Relaxed structures from a DFT study of an ordered monolayer of the carboxylic acid C19H38O2 (R-COOH → RCOO* + ½ H2, R = octadecyl) on bare Pt(111)

They can include metastable forms, forms that only their symmetry keeps from distorting, and reference structures, such as a clean host or a free molecule. Many lattices were held, and may come from another functional. Learned potentials proposed many of the starting structures, and made any amorphous part.

A slab (19 C, 37 H, 2 O and 12 Pt atoms), relaxed in rev-vdW-DF2 with the first 6 atoms held:
70
Lattice="-4.1634 2.4037 0 0 -4.8075 0 0 0 54" pbc="T T F"
Pt 0 -3.205 1
Pt -1.388 -0.801 1
Pt -2.776 1.603 1
Pt -2.776 -1.603 3.266
Pt 0 -1.603 3.266
Pt -1.388 0.801 3.266
Pt -2.79 -0.032 5.517
Pt -1.386 -2.418 5.573
Pt -0.039 -0.012 5.559
Pt -2.838 1.529 7.775
Pt -0.059 -3.277 7.877
Pt -1.463 -0.877 7.891
O -3.992 -0.822 9.968
O -1.698 -0.799 10.013
C -2.854 -0.749 10.546
H -1.736 -3.593 12.052
C -2.926 -0.583 12.051
H -3.918 -0.16 12.271
H -2.909 -1.593 12.504
H -0.856 -0.215 12.582
C -1.833 0.294 12.656
C -2.168 0.637 14.108
H -3.159 1.132 14.137
H -1.018 -2.344 14.239
H -2.29 -0.298 14.688
H -0.169 -3.773 14.84
C -1.158 -3.276 14.819
C -1.59 -2.923 16.242
H -2.581 -2.429 16.206
H -0.448 -1.097 16.386
H -1.741 0.954 16.822
C -0.612 -2.017 16.981
H -3.787 -0.109 17.046
H -2.078 -1.142 18.305
C -1.089 -1.636 18.381
H -4.121 -2.205 18.533
H -1.258 -2.554 18.976
C -0.131 -0.716 19.132
H -3.307 1.197 19.223
H -1.624 0.165 20.424
C -0.636 -0.326 20.52
H -3.672 -0.892 20.682
H -0.814 -1.24 21.118
C -3.852 -1.806 21.28
H -2.865 -2.297 21.38
H -1.192 -3.328 22.562
C -0.203 -3.818 22.664
H -3.245 0.426 22.829
H -0.383 0.076 23.262
C -3.425 -0.488 23.427
H -2.438 -0.977 23.533
H -0.773 -2.01 24.7
C -3.95 -0.098 24.808
H -2.829 -3.065 24.999
H -4.137 -1.013 25.401
C -3.013 0.822 25.585
H -2.026 0.331 25.692
H -0.37 -0.716 26.857
C -3.549 1.193 26.966
H -2.417 -1.785 27.204
H -3.743 0.267 27.541
C -2.618 -2.714 27.772
H -1.637 -3.214 27.887
H -4.143 -1.843 29.027
C -3.173 -2.36 29.151
H -1.997 -0.55 29.463
H -3.397 1.515 29.7
C -2.236 -1.491 29.985
H -1.283 -2.009 30.18
H -2.684 -1.234 30.958

A slab (19 C, 37 H, 2 O and 12 Pt atoms), relaxed in rev-vdW-DF2 with the first 6 atoms held:
70
Lattice="-4.1634 2.4037 0 0 -4.8075 0 0 0 54" pbc="T T F"
Pt 0 -3.205 1
Pt -1.388 -0.801 1
Pt -2.776 1.603 1
Pt -2.776 -1.603 3.266
Pt 0 -1.603 3.266
Pt -1.388 0.801 3.266
Pt -4.153 2.393 5.523
Pt -1.355 -2.4 5.566
Pt -2.77 -0.041 5.562
Pt -2.718 1.549 7.776
Pt -4.088 -0.867 7.89
Pt -1.312 -0.868 7.878
O -0.134 -3.426 10
O -1.293 -0.596 9.973
C -0.812 0.441 10.537
H -2.044 -3.553 12.023
C -1.139 0.614 12.008
H -2.152 -1.269 12.184
H -0.336 -3.603 12.479
H -0.489 -1.297 12.775
C -1.411 -0.685 12.756
H -2.837 0.161 14.143
C -1.914 -0.451 14.18
H -2.92 -2.353 14.345
H -1.178 0.15 14.749
C -2.205 -1.746 14.933
H -1.279 -2.35 14.996
C -2.767 -1.525 16.336
H -3.689 -0.916 16.269
H -3.782 1.38 16.478
H -2.052 -0.923 16.93
C -3.077 -2.821 17.079
H -2.153 -3.428 17.157
H -0.42 -4.4 18.394
C -3.659 -2.601 18.474
H -0.51 -2.101 18.609
H -2.955 -1.996 19.076
C -3.971 0.908 19.213
H -3.047 0.304 19.294
H -1.318 -0.673 20.526
C -0.394 -1.278 20.607
H -1.41 -3.181 20.743
H -3.856 1.732 21.212
C -0.708 -2.575 21.347
H -3.948 -0.777 21.43
C -1.295 -2.353 22.739
H -2.219 -1.749 22.655
H -2.31 0.551 22.881
H -0.594 -1.745 23.342
C -1.609 -3.648 23.484
H -0.685 -4.252 23.571
H -3.12 -2.808 24.784
C -2.199 -3.418 24.874
H -3.225 -0.509 25.029
H -1.497 -2.81 25.476
C -2.525 0.103 25.628
H -1.604 -0.504 25.729
H -4.044 0.96 26.907
C -3.12 0.358 27.012
H -4.139 -1.541 27.228
H -2.422 0.985 27.598
C -3.434 -0.909 27.803
H -2.511 -1.51 27.911
H -0.79 -2.443 29.066
C -4.017 -0.617 29.186
H -0.828 -0.141 29.494
H -3.325 0.044 29.737
C -0.13 -4.272 30.014
H -3.365 -2.434 30.2
H -0.569 -4.019 30.992

A slab (19 C, 37 H, 2 O and 12 Pt atoms), relaxed in rev-vdW-DF2 with the first 6 atoms held:
70
Lattice="-4.1634 2.4037 0 0 -4.8075 0 0 0 54" pbc="T T F"
Pt 0 -3.205 1
Pt -1.388 -0.801 1
Pt -2.776 1.603 1
Pt -2.776 -1.603 3.266
Pt 0 -1.603 3.266
Pt -1.388 0.801 3.266
Pt -1.38 -2.409 5.523
Pt -4.133 -2.393 5.562
Pt -2.793 0.007 5.568
Pt -1.363 -0.778 7.777
Pt -2.747 -3.166 7.878
Pt -4.141 -0.759 7.894
O -2.525 -3.251 9.979
O -0.231 -3.249 10.004
C -1.386 -3.345 10.543
C -1.398 -3.67 12.025
H -1.298 0.036 12.078
H -3.535 1.227 12.194
H -0.483 -3.255 12.478
C -2.657 -3.231 12.764
H -2.716 -2.126 12.767
H -2.648 -0.064 14.17
C -2.713 1.042 14.194
H -0.7 -1.269 14.349
H -1.826 -3.426 14.763
C -3.98 1.449 14.939
H -4.034 -2.253 14.995
H -4.021 -0.243 16.285
C -4.082 0.861 16.345
H -2.073 -1.456 16.463
H -3.206 1.178 16.943
C -1.2 -1.15 17.072
H -1.256 -0.047 17.145
H -1.263 -2.862 18.394
C -1.322 -1.758 18.468
H -3.478 -1.672 18.565
H -0.453 -1.452 19.082
C -2.611 -1.372 19.185
H -2.668 -0.269 19.265
H -2.686 -3.092 20.494
C -2.745 -1.989 20.575
H -0.739 -4.31 20.665
H -1.88 -1.688 21.197
C -4.038 -1.607 21.288
H -4.096 -0.504 21.372
H -4.112 1.475 22.59
C -0.007 -4.634 22.676
H -2.166 0.254 22.776
H -3.304 -1.932 23.297
C -1.298 0.553 23.394
H -1.356 -3.153 23.481
H -1.363 -1.176 24.693
C -1.421 -0.074 24.782
H -3.579 0.005 24.91
H -0.548 0.223 25.395
C -2.703 0.304 25.517
H -2.761 1.406 25.608
H -2.747 -1.429 26.81
C -2.8 -0.327 26.905
H -0.793 -2.647 27.088
H -1.914 -0.036 27.5
C -4.063 0.05 27.674
H -4.117 1.151 27.772
H -4.097 -1.69 28.952
C -4.13 -0.589 29.061
H -2.128 -2.869 29.318
H -3.223 -0.316 29.629
C -1.206 -2.596 29.857
H -1.234 -1.508 30.028
H -1.232 -3.091 30.841

A slab (38 C, 74 H, 4 O and 28 Pt atoms), relaxed in rev-vdW-DF2 with the first 14 atoms held:
144
Lattice="-9.7146 -2.4037 0 0 -4.8075 0 0 0 54" pbc="T T F"
Pt -6.939 -5.609 1
Pt -4.163 -5.609 1
Pt -8.327 -3.205 1
Pt -5.551 -3.205 1
Pt -2.776 -3.205 1
Pt 0 -3.205 1
Pt -1.388 -0.801 1
Pt -8.327 -6.41 3.266
Pt -6.939 -4.006 3.266
Pt -4.163 -4.006 3.266
Pt -1.388 -4.006 3.266
Pt -5.551 -1.603 3.266
Pt -2.776 -1.603 3.266
Pt 0 -1.603 3.266
Pt -8.345 -4.787 5.541
Pt -5.568 -4.791 5.516
Pt -2.774 -4.785 5.51
Pt -4.174 -2.398 5.521
Pt -9.692 -7.18 5.583
Pt -6.941 -2.419 5.615
Pt -1.398 -2.403 5.564
Pt -4.184 -5.57 7.753
Pt -6.943 -5.549 7.811
Pt -1.429 -0.729 7.795
Pt -8.354 -3.16 7.944
Pt -5.584 -3.14 7.901
Pt -2.792 -3.132 7.855
Pt -0.013 -3.144 7.891
O -9.678 -5.359 9.981
O -5.274 -3.483 9.99
O -2.987 -3.338 9.953
O -8.517 -3.385 10.061
C -4.107 -3.709 10.454
C -9.127 -4.379 10.585
H -5.831 -5.665 11.427
H -3.31 -5.389 11.405
C -3.992 -4.564 11.696
C -9.175 -4.433 12.105
H -0.754 -3.751 12.118
C -5.303 -5.122 12.232
H -8.236 -4.93 12.414
H -1.591 -2.236 12.448
H -5.964 -4.29 12.535
H -3.448 -3.992 12.466
H -9.125 -3.398 12.487
C -0.662 -2.798 12.667
H -4.419 -2.093 13.077
H -6.931 -2.3 13.312
C -5.044 -6.051 13.415
H -1.79 -4.845 14.086
C -6.313 -1.777 14.069
H -4.441 -5.522 14.179
C -0.553 -3.075 14.17
H -9.314 -6.005 14.372
H -6.922 -5.733 14.43
H -2.665 -3.381 14.564
C -1.71 -3.927 14.703
H -0.502 -2.123 14.735
H -5.44 -3.585 14.875
H -7.937 -3.717 15.238
C -6.019 -2.714 15.238
C -7.272 -3.201 15.959
H -5.361 -2.196 15.963
H -2.763 -1.324 16.005
C -1.573 -4.331 16.174
H -0.608 -4.855 16.32
H -7.844 -2.327 16.327
H -3.679 -4.71 16.525
C -2.712 -5.235 16.656
H -6.404 -5.013 16.763
H -1.528 -3.424 16.807
C -6.967 -4.132 17.13
H -8.895 -5.111 17.156
H -6.291 -3.616 17.84
C -8.218 -4.599 17.868
H -3.744 -2.686 17.915
C -2.573 -0.875 18.113
H -8.777 -3.715 18.234
H -1.602 -1.392 18.246
H -4.675 -1.281 18.452
C -3.702 -1.798 18.578
H -7.359 -6.412 18.679
H -2.535 -4.791 18.771
C -7.918 -5.527 19.043
H -0.136 -4.094 19.066
C -9.174 -5.987 19.779
H -7.242 -5.013 19.753
H -4.723 -4.073 19.829
C -3.558 -2.259 20.03
H -0.017 -2.696 20.141
H -2.585 -2.773 20.156
H -5.657 -2.672 20.368
C -4.683 -3.187 20.492
H -8.326 -2.995 20.596
H -3.52 -1.372 20.693
C -8.882 -6.914 20.957
H -1.103 -0.67 20.981
H -8.205 -6.402 21.668
H -5.699 -5.464 21.747
C -0.427 -0.157 21.693
C -4.536 -3.647 21.943
H -3.562 -4.161 22.068
H -0.982 -4.075 22.051
H -6.634 -4.061 22.283
C -5.66 -4.575 22.408
H -9.298 -4.376 22.517
H -4.496 -2.761 22.607
H -2.075 -2.045 22.909
C -0.137 -1.081 22.875
H -9.172 -2.971 23.583
C -1.395 -1.531 23.616
H -6.682 -2.035 23.676
C -5.511 -5.029 23.86
H -4.538 -5.545 23.985
H -1.948 -0.639 23.972
H -7.609 -5.433 24.209
C -6.636 -5.95 24.332
H -0.555 -3.345 24.442
H -5.468 -4.139 24.519
C -1.102 -2.45 24.801
H -3.043 -3.408 24.857
H -0.414 -1.936 25.5
H -7.671 -3.394 25.623
C -2.355 -2.892 25.556
C -6.483 -6.398 25.786
H -5.515 -2.116 25.908
H -2.901 -1.997 25.914
H -8.583 -6.779 26.143
C -7.615 -2.496 26.27
H -6.427 -5.506 26.439
H -1.515 -4.703 26.383
C -2.057 -3.808 26.743
H -4.018 -4.764 26.829
H -1.366 -3.291 27.436
C -3.316 -4.236 27.497
H -8.704 -4.724 27.593
C -7.465 -2.933 27.728
H -6.508 -3.474 27.849
H -3.846 -3.36 27.908
H -9.581 -3.276 28.14
C -8.619 -3.812 28.209
H -3.081 -4.909 28.337
H -7.389 -2.035 28.37
H -8.485 -4.127 29.255

A slab (38 C, 74 H, 4 O and 28 Pt atoms), relaxed in rev-vdW-DF2 with the first 14 atoms held:
144
Lattice="-5.5512 -4.8075 0 1.3878 -7.2112 0 0 0 54" pbc="T T F"
Pt -4.163 -10.416 1
Pt -2.776 -8.012 1
Pt 0 -8.012 1
Pt -4.163 -5.609 1
Pt -1.388 -5.609 1
Pt -2.776 -3.205 1
Pt 0 -3.205 1
Pt -4.163 -8.814 3.266
Pt -1.388 -8.814 3.266
Pt -2.776 -6.41 3.266
Pt 0 -6.41 3.266
Pt -4.163 -4.006 3.266
Pt -1.388 -4.006 3.266
Pt 0 -1.603 3.266
Pt -2.77 -9.623 5.545
Pt -4.178 -7.202 5.514
Pt -1.384 -7.196 5.493
Pt 1.385 -7.199 5.565
Pt -2.788 -4.81 5.589
Pt 0.032 -4.801 5.607
Pt -1.399 -2.429 5.567
Pt -2.764 -7.997 7.765
Pt -0.042 -7.999 7.809
Pt -4.178 -5.635 7.849
Pt -1.383 -5.645 7.846
Pt -2.789 -3.204 7.9
Pt -0.028 -3.221 7.875
Pt -4.168 -10.416 7.956
O -4.281 -5.895 9.934
O -2.917 -3.186 9.997
O 0.123 -3.071 9.953
O -3.817 -10.371 10.107
C -4.758 -6.94 10.491
C -2.649 -10.411 10.616
H -2.357 -7.639 11.588
H -2.629 -5.909 11.729
C -4.424 -7.088 11.951
C -2.552 -10.489 12.141
C -2.921 -6.881 12.162
H -1.839 -3.778 12.236
H -4.759 -8.081 12.287
H -4.32 -4.278 12.419
H -2.171 -2.062 12.375
H -4.994 -6.333 12.522
H -3.277 -9.771 12.561
C -2.53 -3.054 12.704
H -0.434 -7.313 13.342
H -0.852 -5.605 13.464
C -2.547 -6.933 13.633
C -1.082 -6.601 13.889
H -2.784 -7.929 14.053
H -3.184 -6.22 14.195
C -2.431 -3.152 14.237
H -0.307 -3.556 14.27
H -0.717 -1.847 14.382
H -2.737 -4.162 14.569
H -1.76 -9.665 14.709
C -1.014 -2.849 14.744
H -4.171 -11.79 15.176
H 0.944 -5.275 15.28
C -0.747 -6.623 15.374
C 0.702 -6.274 15.692
H -0.983 -7.622 15.788
H -1.416 -5.919 15.906
H -4.223 -8.066 16.15
H -4.655 -6.362 16.253
C -0.805 -2.894 16.263
H -1.068 -3.897 16.65
C -4.911 -7.361 16.656
H -1.499 -2.19 16.759
H -3.83 -4.247 17.059
H -2.881 -9.753 17.163
C 0.979 -6.294 17.191
C -3.134 -10.754 17.561
H 0.728 -7.293 17.595
H 0.29 -5.59 17.697
H -2.488 -7.722 17.98
H -2.933 -6.021 18.095
C -4.622 -7.378 18.161
C -3.169 -7.022 18.503
H -4.862 -8.377 18.573
H 0.248 -1.866 18.677
H -2.147 -3.913 18.953
C -2.891 -10.783 19.067
H -1.21 -9.423 19.067
H -4.53 -4.575 19.46
C -2.847 -3.218 19.457
H -3.592 -10.086 19.566
H -0.722 -7.371 19.821
H -1.179 -5.672 19.944
C -2.859 -7.042 20.003
C -1.41 -6.678 20.345
H -3.089 -8.045 20.411
H -3.543 -6.346 20.527
H -0.468 -3.583 20.829
H -0.927 -1.885 20.949
C -2.601 -3.253 20.962
C -1.166 -2.892 21.341
H -2.844 -4.26 21.352
H -1.915 -9.773 21.468
H 1.027 -7.03 21.69
C -1.112 -6.707 21.847
H 0.565 -5.333 21.816
H -1.343 -7.713 22.245
C 0.331 -6.341 22.208
H -1.804 -6.017 22.369
H -4.32 -8.064 22.69
H -4.778 -6.366 22.812
C -0.902 -2.927 22.843
C -5.014 -7.373 23.207
H -1.139 -3.934 23.236
H -1.598 -2.237 23.357
H -4.193 -4.3 23.583
H -3.266 -9.814 23.705
C 0.607 -6.377 23.714
C -3.506 -10.822 24.094
H 0.37 -7.385 24.104
H -0.091 -5.69 24.229
H -2.606 -7.736 24.555
C -4.74 -7.406 24.708
H -3.063 -6.038 24.676
C -3.3 -7.045 25.071
H 0.575 -3.606 25.101
H 0.117 -1.908 25.224
H -2.494 -3.984 25.48
C -3.242 -10.858 25.602
H -1.558 -9.496 25.583
H -4.871 -4.654 25.992
C -3.192 -3.287 25.983
H -3.94 -10.167 26.113
H -0.873 -7.414 26.435
C -3.024 -7.078 26.574
H -1.329 -5.706 26.565
C -1.579 -6.719 26.919
H -3.264 -8.083 26.965
H -3.716 -6.386 27.087
H -0.773 -3.662 27.399
C -2.928 -3.308 27.491
H -1.219 -1.947 27.514
H -3.179 -4.308 27.889
C -1.486 -2.958 27.86
H -2.231 -9.815 27.991
H -1.394 -6.752 28.004
H -1.329 -2.991 28.949

A slab (38 C, 74 H, 4 O and 28 Pt atoms), relaxed in rev-vdW-DF2 with the first 14 atoms held:
144
Lattice="-9.7146 -2.4037 0 0 -4.8075 0 0 0 54" pbc="T T F"
Pt -6.939 -5.609 1
Pt -4.163 -5.609 1
Pt -8.327 -3.205 1
Pt -5.551 -3.205 1
Pt -2.776 -3.205 1
Pt 0 -3.205 1
Pt -1.388 -0.801 1
Pt -8.327 -6.41 3.266
Pt -6.939 -4.006 3.266
Pt -4.163 -4.006 3.266
Pt -1.388 -4.006 3.266
Pt -5.551 -1.603 3.266
Pt -2.776 -1.603 3.266
Pt 0 -1.603 3.266
Pt -5.552 -4.81 5.51
Pt -0.022 -4.809 5.537
Pt -6.949 -2.397 5.52
Pt -4.151 -2.39 5.529
Pt -8.335 -4.841 5.57
Pt -2.779 -4.824 5.58
Pt -1.372 -2.39 5.598
Pt -8.323 -3.226 7.784
Pt -5.562 -3.215 7.757
Pt -2.815 -3.211 7.827
Pt -6.958 -5.63 7.856
Pt -4.18 -5.625 7.88
Pt -0.029 -3.232 7.902
Pt -1.398 -0.812 7.931
O -6.752 -5.473 9.953
O -4.457 -5.453 9.99
O -0.049 -3.456 9.998
O -1.225 -0.615 10.048
C -5.613 -5.27 10.499
C -0.597 -4.448 10.585
H -4.484 -2.952 11.459
C -5.66 -4.717 11.907
H -6.636 -4.219 12.027
C -0.536 -4.439 12.106
H -3.554 -4.3 12.107
H -8.887 -5.181 12.157
C -4.511 -3.76 12.214
H -1.45 -3.905 12.43
H -8.115 -6.734 12.465
H -0.637 -0.671 12.462
H -5.652 -5.567 12.613
C -9.021 -6.139 12.689
H -3.441 -1.406 13.271
C -4.643 -3.178 13.617
H -5.612 -2.647 13.709
H -2.545 -2.776 13.923
C -3.508 -2.235 14.001
H -7.866 -4.134 14.128
C -9.133 -5.881 14.196
H -4.695 -4.002 14.355
H -0.364 -2.936 14.398
H -7.02 -5.609 14.608
H -9.208 -6.838 14.75
C -7.968 -5.05 14.743
H -2.456 -4.706 15.138
C -3.652 -1.684 15.416
H -4.615 -1.143 15.507
H -1.547 -1.298 15.713
C -2.509 -0.762 15.83
H -6.892 -2.858 16.025
H -3.718 -2.528 16.131
C -8.104 -4.641 16.211
H -9.064 -4.105 16.354
H -5.995 -4.285 16.551
C -6.954 -3.747 16.685
H -8.165 -5.543 16.851
H -1.448 -3.277 17.022
C -2.636 -5.071 17.266
H -3.6 -4.536 17.385
H -0.53 -4.686 17.559
C -1.493 -4.156 17.695
H -5.881 -1.49 17.902
H -2.691 -1.131 17.952
C -7.072 -3.285 18.138
H -8.035 -2.754 18.278
H -4.962 -2.9 18.433
C -5.925 -2.37 18.574
H -7.116 -4.167 18.806
H -0.436 -1.883 18.913
C -1.612 -3.686 19.143
H -2.58 -3.161 19.279
H -9.221 -5.694 19.432
C -0.473 -2.768 19.578
H -4.852 -4.901 19.779
H -1.655 -4.566 19.814
C -6.03 -1.896 20.024
H -6.995 -6.178 20.169
H -3.919 -1.499 20.301
C -4.885 -5.783 20.449
H -6.066 -2.775 20.697
H -9.125 -2.911 20.803
C -0.587 -2.31 21.03
H -1.554 -1.788 21.175
H -8.195 -4.32 21.321
C -9.162 -3.797 21.467
H -3.812 -3.508 21.66
H -0.624 -3.196 21.694
C -4.985 -5.314 21.901
H -5.952 -4.793 22.052
H -2.876 -4.912 22.18
C -3.843 -4.391 22.328
H -5.015 -1.388 22.571
H -8.093 -6.347 22.698
C -9.275 -3.341 22.92
H -0.527 -0.413 23.064
H -7.168 -2.95 23.218
C -8.134 -2.426 23.361
H -9.315 -4.227 23.583
H -2.77 -2.124 23.553
C -3.95 -3.927 23.781
H -4.916 -3.404 23.928
H -1.842 -3.533 24.075
C -2.808 -3.01 24.218
H -3.987 -4.811 24.447
H -7.065 -4.98 24.604
C -8.253 -6.779 24.815
H -9.219 -6.253 24.954
H -6.147 -1.586 25.126
C -7.112 -5.868 25.266
H -8.3 -2.859 25.475
H -1.735 -0.75 25.455
C -2.922 -2.55 25.672
H -3.886 -2.023 25.815
H -0.814 -2.163 25.975
C -1.779 -1.637 26.117
H -2.964 -3.435 26.335
H -6.015 -3.612 26.508
C -7.234 -5.41 26.719
H -8.198 -4.883 26.851
H -5.119 -5.031 27.088
C -6.084 -4.503 27.155
H -7.283 -6.296 27.38
H -0.665 -4.197 27.36
C -1.895 -1.179 27.572
H -2.855 -5.454 27.709
H -9.491 -3.214 27.948
C -0.74 -0.278 28.008
H -6.205 -4.158 28.194
H -1.946 -2.066 28.23
H -0.864 -4.737 29.045

A slab (19 C, 37 H, 2 O and 16 Pt atoms), relaxed in rev-vdW-DF2 with the first 8 atoms held:
74
Lattice="-5.5512 0 0 0 -4.8075 0 0 0 54" pbc="T T F"
Pt -2.776 -3.205 1
Pt 0 -3.205 1
Pt -4.163 -0.801 1
Pt -1.388 -0.801 1
Pt -4.163 -4.006 3.266
Pt -1.388 -4.006 3.266
Pt -2.776 -1.603 3.266
Pt 0 -1.603 3.266
Pt -4.175 -2.434 5.522
Pt -2.784 -0.017 5.541
Pt -0.016 -0.016 5.537
Pt -1.394 -2.449 5.604
Pt -4.193 -0.84 7.778
Pt -1.416 -0.811 7.832
Pt -2.806 -3.215 7.89
Pt -0.035 -3.222 7.918
O -5.32 -3.446 10.027
O -3.033 -3.303 9.983
C -4.157 -3.525 10.549
H -2.965 -0.963 11.515
H -1.956 -4.395 11.942
C -4.075 -3.971 11.997
C -2.887 -0.112 12.219
H -5.033 -4.45 12.257
H -3.978 -3.072 12.635
H -1.675 -2.413 13.157
H -0.676 -1.036 13.615
C -2.801 -0.628 13.654
C -1.613 -1.569 13.871
H -3.739 -1.155 13.92
H -2.73 -4.583 14.357
H -0.405 -3.901 14.822
H -4.944 -2.522 15.259
C -1.516 -2.103 15.3
C -0.333 -3.046 15.522
H -2.456 -2.629 15.558
H -1.447 -1.253 16.007
H -4.67 -0.559 16.483
H -3.659 -3.985 16.914
C -0.231 -3.568 16.956
C -4.599 -4.509 17.18
H -1.171 -4.091 17.22
H -0.16 -2.712 17.655
H -3.381 -2.016 18.144
H -2.372 -0.634 18.577
C -4.496 -0.219 18.615
C -3.311 -1.159 18.842
H -5.435 -0.743 18.882
H -4.426 -4.169 19.312
H -2.093 -3.473 19.812
H -1.087 -2.088 20.244
C -3.211 -1.675 20.277
C -2.026 -2.613 20.508
H -4.151 -2.2 20.542
H -3.143 -0.816 20.973
H -0.8 -0.112 21.494
H -5.355 -3.529 21.934
C -1.93 -3.125 21.945
C -0.743 -4.058 22.188
H -2.869 -3.652 22.206
H -1.869 -2.263 22.638
H -5.056 -1.541 23.197
C -0.662 -4.566 23.628
H -4.083 -0.139 23.647
C -5.02 -0.677 23.89
H -1.598 -0.296 23.876
H -0.62 -3.703 24.319
H -3.719 -2.939 24.894
C -4.947 -1.186 25.331
H -2.795 -1.522 25.44
C -3.734 -2.08 25.587
H -0.325 -1.739 25.567
H -4.925 -0.321 26.02
H -3.729 -2.477 26.615

A slab (19 C, 37 H, 2 O and 16 Pt atoms), relaxed in rev-vdW-DF2 with the first 8 atoms held:
74
Lattice="2.7756 4.8075 0 -2.7756 4.8075 0 0 0 54" pbc="T T F"
Pt 0 1.603 1
Pt -1.388 4.006 1
Pt 1.388 4.006 1
Pt 0 6.41 1
Pt 0 3.205 3.266
Pt -1.388 5.609 3.266
Pt 1.388 5.609 3.266
Pt 0 8.012 3.266
Pt -0.002 0.065 5.544
Pt -1.393 2.473 5.53
Pt 1.389 2.472 5.532
Pt 0.001 4.849 5.609
Pt -0.006 1.811 7.818
Pt -0.004 6.619 7.817
Pt -1.383 4.232 7.904
Pt 1.371 4.227 7.924
O -1.624 4.006 9.994
O 1.638 3.968 10.029
C 0.02 8.551 10.524
H -0.782 2.157 11.504
H -0.559 6.918 11.703
C 0.051 7.829 11.858
C -1.323 2.645 12.335
H -0.747 3.559 12.57
H -0.497 8.433 12.603
H -2.157 5.703 13.228
H 0.863 5.598 13.27
C 1.414 6.52 13.544
C 0.03 1.341 14.055
H 0.572 2.263 14.344
H 0.834 6.984 14.366
H -0.778 4.387 14.937
H 2.248 4.257 14.954
C 0.008 0.377 15.241
C -1.375 4.826 15.759
H 2.189 5.629 16.063
H -0.845 5.755 16.053
H 0.599 3.076 16.643
H 0.851 7.738 16.648
C -1.397 3.86 16.943
C -0.005 3.506 17.466
H -1.999 4.296 17.764
H 0.519 4.434 17.77
H -0.552 1.601 18.334
H -0.806 6.555 18.347
C -0.029 2.529 18.641
C -1.415 6.981 19.169
H -0.637 2.956 19.463
H -0.893 7.907 19.481
H -1.971 5.073 20.026
H 0.552 5.212 20.06
C -1.448 5.999 20.339
C -0.063 5.638 20.877
H 0.716 1.617 21.158
H 0.458 6.563 21.195
H -0.628 3.73 21.73
H 1.891 3.862 21.787
C -0.107 4.656 22.047
C 1.273 4.296 22.597
H -0.727 5.083 22.86
H 1.795 5.222 22.909
H 0.701 2.396 23.463
H 0.445 7.335 23.527
C 1.222 3.323 23.775
C -0.176 7.773 24.333
H 0.601 3.758 24.583
H 0.346 8.7 24.644
H -0.754 5.881 25.204
H 1.786 5.998 25.275
C -0.228 6.805 25.515
C 1.156 6.452 26.059
H -0.844 7.247 26.32
H -1.095 2.545 26.419
H 1.097 5.74 26.897

A slab (19 C, 37 H, 2 O and 16 Pt atoms), relaxed in rev-vdW-DF2 with the first 8 atoms held:
74
Lattice="2.7756 4.8075 0 -2.7756 4.8075 0 0 0 54" pbc="T T F"
Pt 0 1.603 1
Pt -1.388 4.006 1
Pt 1.388 4.006 1
Pt 0 6.41 1
Pt 0 3.205 3.266
Pt -1.388 5.609 3.266
Pt 1.388 5.609 3.266
Pt 0 8.012 3.266
Pt 1.346 2.384 5.543
Pt 2.731 4.78 5.532
Pt 1.34 7.19 5.53
Pt -0.021 4.797 5.609
Pt -0.147 1.522 7.812
Pt -1.532 3.925 7.812
Pt 1.228 3.927 7.924
Pt -0.155 6.313 7.907
O 1.571 3.831 10.029
O -0.092 6.636 9.999
C -0.45 7.738 10.535
H -0.904 2.003 11.565
H -2.163 4.238 11.785
C 0.14 8.051 11.898
C 1.164 7.027 12.386
H 0.661 6.067 12.608
H -0.686 8.193 12.619
H -1.92 6.216 13.295
H -0.321 3.657 13.35
C -0.843 2.713 13.61
C 0.177 1.696 14.122
H -0.349 0.766 14.416
H -1.545 2.973 14.426
H 1.539 3.13 15.003
H -0.091 5.683 15.01
C 1.002 2.207 15.303
C -0.767 5.993 15.831
H 0.323 2.512 16.122
H -1.306 5.074 16.139
H 1.74 5.169 16.719
H 0.604 7.428 16.697
C 0.063 6.51 17.006
C 1.067 5.489 17.54
H -0.613 6.824 17.824
H 0.526 4.574 17.856
H -0.329 2.117 18.389
H -1.973 4.667 18.427
C 1.904 6.012 18.707
C -2.646 4.99 19.245
H 1.232 6.335 19.525
H -0.414 8.886 19.565
H -0.14 4.166 20.142
H -1.267 6.428 20.092
C -1.811 5.517 20.412
C -0.812 4.497 20.958
H 0.29 1.036 21.228
H -1.357 3.589 21.285
H 0.572 5.938 21.792
H 1.697 3.679 21.859
C 0.025 5.031 22.12
C 1.024 4.013 22.672
H -0.647 5.365 22.934
H 0.477 3.106 23
H -0.37 0.647 23.505
H 0.753 8.001 23.586
C 1.857 4.55 23.835
C 0.077 8.341 24.395
H 1.182 4.887 24.645
H -0.471 7.437 24.729
H -1.316 4.975 25.224
H -0.184 2.7 25.328
C -1.865 4.073 25.558
C -0.879 3.045 26.111
H -2.543 4.413 26.363
H 1.366 6.964 26.494
H -0.277 3.458 26.936
